First-principles data

## MgIn$_{8}$ (I4/mmm)
hybrid DFT (HSE06) results
bulk modulus K: 40 GPa

## La5In3 (I4/mcm)
DFT (PBEsol) results
average DOS within approximately ±0.4 eV of the Fermi level: 1.189 states/eV per atom

## InGaAl2O6 (R-3)
hybrid DFT (HSE06) results
theoretical largest E$_{g}$ near the Fermi energy: 5.018 eV
theoretical gap between the highest occupied and lowest unoccupied levels: 5.018 eV

## ZrB12 (Fm-3m)
optB88-vdW results
average DOS within approximately ±0.4 eV of the Fermi level: 0.101 states/eV per atom

## HfZr$_{3}$P$_{3}$O (Immm)
MACE-MPA-0 (machine-learned potential) results
cell volume per atom: 17 Å3/atom

## HfZr$_{2}$SSe$_{3}$Te$_{2}$ (Cm)
PET-OMat-S (machine-learned potential) results
remark: doubtful: it includes the strain energy of another functional's geometry
mixing energy relative to Hf$_{3}$SSe$_{3}$Te$_{2}$ and Zr$_{3}$SSe$_{3}$Te$_{2}$ in the Cm structure: -3.461 meV/atom

## BaScAu (P4/nmm)
hybrid DFT (HSE06) results
remark: doubtful: it includes the strain energy of another functional's geometry
formation energy per atom: -0.5 eV atom⁻¹

## KNaPdSe$_{2}$ (Cmc2$_{1}$)
HISS results
theoretical E$_{gap}$: 2.2 eV